Computed values

formula; symmetry; method; result
VTl3O4; #44; r2SCAN+rVV10; "density-of-states mass of the electrons 1.85 mₑ; electron mass in the lightest direction 0.55 mₑ; electron mass in the heaviest direction 4.83 mₑ; electrons' distance to the next band at their edge 0.86 eV; density-of-states mass of the holes 1.51 mₑ; hole mass in the lightest direction 0.54 mₑ"
NbSe2I2; #12; r2SCAN+rVV10; "density-of-states mass of the electrons 2.26 mₑ; electron mass in the lightest direction 0.74 mₑ; electron mass in the heaviest direction 5.44 mₑ; electrons' distance to the next band at their edge 0.74 eV; density-of-states mass of the holes 3.69 mₑ; hole mass in the lightest direction 1.44 mₑ"
LiBiTe2; I41/amd; r2SCAN; "density-of-states mass of the electrons 0.72 mₑ; electron mass in the lightest direction in r2SCAN 0.06 mₑ; electron mass in the heaviest direction in r2SCAN 0.87 mₑ; electrons' distance to the next band at their edge 0.20 eV; density-of-states mass of the holes 2.04 mₑ; hole mass in the lightest direction 0.40 mₑ"
monoclinic Ag2CO3; -; r2SCAN+D4; "density-of-states mass of the electrons 0.90 mₑ; electrons' least distance to the next band, among the states near their edge 1.64 eV; electron mass in the lightest direction 0.40 mₑ; electron mass in the heaviest direction 1.83 mₑ; electrons' distance to the next band at their edge 1.97 eV; density-of-states mass of the holes 2.81 mₑ"
Cd2Ba2As3; #12; r2SCAN+rVV10; "density-of-states mass of the electrons 0.41 mₑ; electron mass in the lightest direction 0.21 mₑ; electron mass in the heaviest direction 1.97 mₑ; electrons' distance to the next band at their edge 0.50 eV; density-of-states mass of the holes 1.10 mₑ; hole mass in the lightest direction 0.19 mₑ"
Lu2CCl2; #156; r2SCAN+rVV10; "density-of-states mass of the electrons 3.49 mₑ; electron mass in the lightest direction 0.43 mₑ; electrons' distance to the next band at their edge 3.18 eV; density-of-states mass of the holes 10.50 mₑ; hole mass in the lightest direction 1.68 mₑ; holes' distance to the next band at their edge 0.00 eV"
SnI2; P-3m1; r2SCAN; "density-of-states mass of the electrons 0.42 mₑ; electron mass in the lightest direction 0.27 mₑ; electron mass in the heaviest direction 1.25 mₑ; electrons' distance to the next band at their edge 0.72 eV; density-of-states mass of the holes 0.79 mₑ; hole mass in the lightest direction 0.55 mₑ"
GaInSeS; #186; r2SCAN; "density-of-states mass of the electrons 0.15 mₑ; electron mass in the lightest direction 0.15 mₑ; electron mass in the heaviest direction 0.17 mₑ; electrons' distance to the next band at their edge 0.90 eV; density-of-states mass of the holes 0.82 mₑ; hole mass in the lightest direction 0.15 mₑ"
SnPbS2; #26; r2SCAN; "density-of-states mass of the electrons 0.41 mₑ; electron mass in the lightest direction 0.16 mₑ; electron mass in the heaviest direction 0.36 mₑ; electrons' distance to the next band at their edge 0.94 eV; density-of-states mass of the holes 0.88 mₑ; hole mass in the lightest direction 0.24 mₑ"
KSnSb; P63mc; r2SCAN+rVV10; "density-of-states mass of the electrons 1.00 mₑ; electron mass in the lightest direction 0.22 mₑ; electron mass in the heaviest direction 0.50 mₑ; electrons' distance to the next band at their edge 0.71 eV; density-of-states mass of the holes 0.90 mₑ; hole mass in the lightest direction 0.14 mₑ"
NbSr2TlO6; #14; r2SCAN; "density-of-states mass of the electrons 0.48 mₑ; electron mass in the lightest direction 0.40 mₑ; electron mass in the heaviest direction 0.53 mₑ; electrons' distance to the next band at their edge 0.91 eV; density-of-states mass of the holes 4.57 mₑ; hole mass in the lightest direction 1.70 mₑ"
BaSr4Au2O8; I4/mmm; r2SCAN; "density-of-states mass of the electrons 0.60 mₑ; electron mass in the lightest direction 0.43 mₑ; electron mass in the heaviest direction 1.24 mₑ; electrons' distance to the next band at their edge 1.45 eV; density-of-states mass of the holes 1.75 mₑ; hole mass in the lightest direction 1.35 mₑ"